Computed values

Task: estimate the HISS result for a single N-for-O substitution in an amorphous oxide with cation composition In:Ga:Zn = 1:2:1 (where the host O had bonds of 1.99, 2.16, 2.18 and 2.23 Å to Zn, In, Ga and In, respectively) (remark: a learned potential made the glass; not checked against measurements, and a related check on crystals missed; a single hole may be bound too weakly; one site in one model).
Answer: effective U parameter (correlation energy) 1.88 eV

Q: What does r2SCAN+rVV10 give for the reaction N-H* + RuO4 → N-RuO3(OH)* on TiN(111) slab with NH groups filling all the positions that would continue the N sublattice (surface cell area 0.93 nm²) (remark: this method missed its lab check on barriers; a structure isn't fully relaxed; includes a rearrangement of the surface)?
A: The activation barrier from the adsorbed state is 0.67 eV.

Task: estimate the ωB97M-V/SMD//B3LYP-D4 with 12 explicit outer waters result for the aqueous half-reaction [SnCl2(OH)2(H2O)2] + 2 H⁺ + 2 e⁻ ⇌ [SnCl2(H2O)2] + 2 H2O (remark: the method's mean absolute error on like measurements is 0.19 V).
Answer: E° vs SHE 0.12 V

Q: What does r2SCAN-D4//ωB97X-D3(BJ) give for gaseous AuCl2⁺ (triplet, cation of: gold dichloride) (remark: the singlet is spin-contaminated, so the true gap is probably about twice this; a ground state's spin is unsure)?
A: The singlet–triplet electronic energy gap (E_S − E_T) is 0.23 eV.

Q: What does ωB97M-V//ωB97X-D3(BJ) give for the gas-phase reaction HfCpCl3 + Si(NH2)4 → Hf(NHSi(NH2)3)CpCl2 + HCl (second reactant: a molecular model of an amino group; surface modeled: silicon nitride) (remark: not checked against measurements; the saddle lies below the separated products; another of the model's groups binds in the highest saddle, which may lie too low)?
A: The activation enthalpy at 298 K relative to the separated reactants on the singlet surface is -3.6 kJ mol⁻¹.

Q: What does HSE06 on r2SCAN+rVV10 geometries give for Hf0.5Zr0.5O2 (polar orthorhombic Pca2₁) doped with Sc on 6.25% of the cation sublattice and charge-balanced by vacancies on 1.56% of O sites (polar-phase (111) in-plane lattice, ε_∥ = 0%, this phase in its lowest-energy epitaxial orientation, single quasirandom Hf15Zr15Sc2O63 supercell) (remark: not checked against measurements)?
A: The theoretical E_gap (counting any defect levels) is 5.03 eV.

Q: What does DFT-HSE06 give for the B-P pair (BSi–PSi) in beta-Si3N4 (charge -1, spin 1/2, about C1 symmetry, nucleus: P with 4 N at 1.67 to 1.79 Å, part of the defect and with the most spin) (remark: this charge is never the stable one; the isotropic part lacks core polarization)?
A: The ³¹P principal hyperfine coupling constant (smallest in magnitude) is 665 MHz, the ³¹P principal hyperfine coupling constant (intermediate in magnitude) is 667 MHz and the largest-magnitude principal value of the ³¹P hyperfine tensor is 1002 MHz.

Task: estimate the optB86b-vdW on r2SCAN geometries result for Ta diffusing by the vacancy mechanism in AlNi in No. 221 (substitutional on the Al site, paired with an Al vacancy, chemical potentials limited by the elemental phases or spontaneous vacancy formation, competing compounds neglected) (remark: the same calculation in r2SCAN missed its lab check; an upper bound; diffusion in real samples may be far faster).
Answer: E_a for diffusion, equilibrium c_v, Ni-rich 2.46 eV and E_a for diffusion, equilibrium c_v, Al-rich 3.52 eV

Task: estimate the optB88-vdW//rev-vdW-DF2 result for the dissociation of SiBr3Cl* into SiBr2Cl* and Br* on the Si-terminated TiSi(210) surface (lattice parameters b < c < a) (remark: not checked against measurements).
Answer: reaction energy with each species adsorbed separately -1.96 eV

Task: estimate the r2SCAN-D4//ωB97X-D3(BJ) result for the gas-phase dissociative electron attachment e⁻ + GeHF2Cl → GeHF2⁻ + Cl (remark: not checked against measurements).
Answer: thermodynamic threshold (T = 0 K) 1.55 eV

Q: What does r2SCAN+rVV10 give for polar orthorhombic (Pca21) ZrO2 with Si on 6.25% of the cation sites (ε = -1% (biaxial), (111) film, Zr30Si2O64 SQS supercell, uniform P reversal, oxygen moving across the cation planes via a Pbcm structure)?
A: The volume per cation at the transition state is 33.07 Å³ and the theoretical E_gap (at the transition state) is 4.29 eV.

Q: What does HISS give for Se at a substitutional site (SeSi) in diamond cubic Si (net magnetization 1 μB (q = +1), 0 μB (q = 0)) (remark: such values missed their lab check)?
A: The emission FWHM at 0 K for electron capture in charge state +1 is 0.06 eV and the PL band width W(0 K) for hole capture by the 0 state is 0.06 eV.

Q: What does r2SCAN+rVV10 give for ZrO2 (polar orthorhombic Pca2₁) doped with Ca on 3.12% of the cation sublattice and charge-balanced by vacancies on 1.56% of O sites (ε = +2% (biaxial), (111) film, Zr31CaO63 SQS supercell, uniform P reversal along the tetragonal-mediated path) (remark: this method missed its lab check; real films switch at far lower fields)?
A: The intrinsic E_c from the steepest slope of the path (forward) is 5.7 MV/cm and the backward intrinsic coercive field (maximum-slope estimate from the switching path) is 3.4 MV/cm.

Task: estimate the transition-state theory on optB88-vdW//r2SCAN+rVV10 result for the reaction O-[C4H12NSi]* + HfCl4 → O-HfCl3* + [C4H12NSi]Cl at a full inhibitor layer of bis(dimethylamino)dimethylsilane (bound by SiMe2(NMe2)2 + H* → SiC4H12N* + C2H7N; 1.7 per nm²), less one molecule per cell, on a-HfO2 with an OH site density of 6.7 sites/nm² (supercell area 1.19 nm², p_gas = 10 Pa) (remark: not checked against measurements; from a constrained structure, not a true saddle; one patch of a glass that a learned potential made; other bonds change too; with estimated vibrations).
Answer: log10 of the net turnover frequency in s⁻¹ at 150 °C, neglecting competing reactions -8.3, log10 of the net turnover frequency in s⁻¹ at 250 °C, neglecting competing reactions -4.2 and log10 of the net turnover frequency in s⁻¹ at 350 °C, neglecting competing reactions -1.4

Q: What does DFT-r2SCAN give for TiSrO3 in No. 221 (Pm-3m perovskite, shear plane (110), shear direction [001], all other stresses zero) (remark: in r2SCAN the structure is unstable, or nearly so, even before it's strained)?
A: The shortest Sr–O bond length at peak stress among bonds present in the unstrained crystal is 2.44 Å, the longest Sr-O distance at maximum stress among pairs that are neighbours in the undeformed lattice is 3.23 Å, the shortest Ti–O bond length at peak stress among bonds present in the unstrained crystal is 1.86 Å and the longest Ti-O distance at maximum stress among pairs that are neighbours in the undeformed lattice is 2.16 Å.

Q: What does optB88-vdW//rev-vdW-DF2 give for NH2 adlayer on the W(110) surface (supercell area of 1.14 nm²)?
A: The E_form per adsorbate (mean, 10.5 nm⁻², reference states NH3(g), H2(g)) is -1.00 eV, the E_form per adsorbate (mean, 12.3 nm⁻², reference states NH3(g), H2(g)) is -0.82 eV and the E_form per adsorbate (mean, 14.1 nm⁻², reference states NH3(g), H2(g)) is -0.66 eV.